1. VAgBa₃O₆ [R-3c, rhombohedral]: PBE+U largest on-site spin moment 0.000 Bohr magnetons
2. BN, atomically thin sheet: HSE EA 1.00 eV